Crystal  Space group  Theory  Number of electrons per f.u. not assigned to any atom
tetragonal Zr8CoNi2  I4/mmm, no. 139  r²SCAN  0.23
tetragonal Ti5Fe3  P4/mmm, no. 123  r²SCAN  0.19
orthorhombic Y7Au2S2  Imm2, no. 44  r²SCAN  0.24
Zr6FeCu  I4/mmm  r²SCAN  0.18
hexagonal La10Si3Sb3  P-62m, no. 189  r²SCAN  0.08
YMg5  P-62m  r²SCAN  0.34
tetragonal ScZr4Zn  P4/mmm, no. 123  r²SCAN  0.22
rhombohedral K6OBr3  R-3c, no. 167  r2SCAN+rVV10  0.47
monoclinic Ca4Cu  C2/m, no. 12  r²SCAN  0.29
orthorhombic MgZrTi  Cmcm, no. 63  r²SCAN  0.12
cubic Ca12Pd6Sn  Im-3, no. 204  r²SCAN  0.26
ScZr2Ag  Pmma  r²SCAN  0.04
rhombohedral LaSc2Zr  R3m, no. 160  r²SCAN  0.07
tetragonal Sc3Ag4  I4/mmm, no. 139  r²SCAN  0.11
orthorhombic HfTi4Al  Cmmm, no. 65  r²SCAN  0.24
tetragonal Zr5Ti4Ir4  I4/m, no. 87  r²SCAN  0.10
Y5Pd2As  I4/mcm  r²SCAN  0.24
tetragonal Ti3Cu2Au2  I4/mmm, no. 139  r²SCAN  0.10
Zr4ZnGa  I422  r²SCAN  0.10
tetragonal Ti4MnCo  P4/mmm, no. 123  r²SCAN  0.27
cubic Sc6Cu7Zn16  Fm-3m, no. 225  r²SCAN  0.12
Ba2Ni2Ge  R-3m  r2SCAN+rVV10  0.13
Sc5Ti  Cmmm  r²SCAN  0.31
Sc3ZnAl  Cmcm  r²SCAN  0.30